Simulation summary

formula  space group  system  theory  net spin magnetic moment per cell [μB]  largest atomic spin magnetic moment [μB]
BaK$_4$O$_{12}$U$_3$  Im$\bar{3}$m  O-site N (NO) (next to 2 U), 1 in 24  DFT (PBEsol)  1  0.545
Pd$_2$S$_4$U  C2/c  S-site Se (SeS), 1 in 16  BEEF-vdW  8  2.108
F$_3$Sn  C2/c  F-site O (OF) (site 1 of 3), 1 in 36  WC  1  0.370
BrO$_4$Rb  Pnma  neutral H interstitial ($\mathrm{H_{i}}$), 48-atom cell  vdW-DF-C09  1  0.540